isolated slab with 12 metal-atom layers built from bulk ferroelectric Pca21 Hf$_{0.5}$Zr$_{0.5}$O$_{2}$ in the (101) orientation, polar axis c, Hf and Zr in alternate planes, 1×2 cell, with 1 × (O²⁻ added on the positive face and O²⁻ taken off on the negative face) per 74 Å² cell by r2SCAN+rVV10 (remark: not checked against measurements) -> mean cation Bader charge in cation layer 7 (counted from the polarization's positive face) 2.67 e, mean cation Bader charge in cation layer 8 (counted from the polarization's positive face) 2.67 e, mean cation Bader charge in cation layer 9 (counted from the polarization's positive face) 2.67 e, mean cation Bader charge in cation layer 10 (counted from the polarization's positive face) 2.67 e, mean cation Bader charge in cation layer 11 (counted from the polarization's positive face) 2.66 e, mean cation Bader charge in cation layer 12 (counted from the polarization's positive face) 2.59 e